DFT results

| Compound | System | Functional | Remark | Thermochemical threshold energy at 0 K [eV] |
|---|---|---|---|---|
| the gas-phase ion-pair formation e⁻ + iBu → CH3CH(CH)CH3⁺ (rearranged) + H⁻ + e⁻ | parent molecule: isobutyl radical | PBE0-D3(BJ)//ωB97X-D3(BJ) | not checked against measurements | 9.50 |
| gas-phase ion-pair formation e⁻ + Al(OEt) → Al⁺ + OEt⁻ + e⁻ | - | PBE0-D3(BJ)//ωB97X-D3(BJ) | not checked against measurements | 9.39 |
| the gas-phase ion-pair formation e⁻ + [GaBr3]2 → GaBr3⁺ + GaBr3⁻ + e⁻ | - | ωB97M-V//ωB97X-D3(BJ) | not checked against measurements | 9.24 |
| gas-phase ZrF4⁺ production via e⁻ + ZrF4(AsH3) → ZrF4⁺ + AsH3 + 2e⁻ | - | PBE0-D3(BJ)//ωB97X-D3(BJ) | not checked against measurements | 13.93 |
| gas-phase dissociative ionization e⁻ + Ti(OMe)2 → Ti(OMe) + OCH3⁺ (rearranged) + 2 e⁻ | - | CCSD(T)//ωB97X-D3(BJ) | not checked against measurements; a ground state's spin is unsure | 12.41 |
| the gas-phase dissociative electron attachment e⁻ + ReF5 → ReF4 + F⁻ | - | CCSD(T)//ωB97X-D3(BJ) | not checked against measurements | 0.63 |
| reaction TeO2F(g) + e⁻ → TeOF⁻(g) + O(g) | - | B2GP-PLYP-D3(BJ)//ωB97X-D3(BJ) | not checked against measurements | 0.44 |
| the gas-phase dissociative electron attachment e⁻ + NO2 → NO⁻ + O | - | B2GP-PLYP-D3(BJ)//ωB97X-D3(BJ) | not checked against measurements | 3.05 |